Simulation summary

Ru(0001), with a full layer of H in fcc hollows, N atom (in C5H9N2, which has no bond to the surface; bonded to 3 C; one of 2 alike) of reacted 1,3-dimethylimidazol-2-ylidene (turned into C5H9N2 (with H from the slab, with no bond to the surface)), coverage 0.99 per nm²; r2SCAN ΔSCF on r2SCAN+rVV10 geometries (remark: its lab check passed, but had no case like this; other products may be lower; a charge-transfer final state, so the main line may lie higher); core-level N 1s binding energy (from the Fermi level, calibrated to one measured line) 401.90 eV